Calculated properties

We ran PBEsol ΔSCF on r2SCAN+rVV10 geometries on a surface O atom (bonded to H and Si, and to Al of the adsorbate; 0.1 Å below the adsorbate-free surface's top heavy atom) beside the adsorbed product of the step O-AlMe(OiPr)* + H → O-Al(OiPr)(CH2)* + H2 (earlier: AlMe2(OiPr) monomer binds at O-H and loses Me as CH4) on (101) face of alpha-cristobalite SiO$_{2}$ carrying 4.9 hydroxyls per square nanometre as single silanols (coverage 0.61 per nm²) (remark: its lab check passed, but had no case like this; the product may have lower forms) and found that its O 1s binding energy (referenced to the vacuum level of the adsorbate-free surface, calibrated to one measured line) is 539.87 eV and its O 1s BE shift from the substrate signal is 1.92 eV.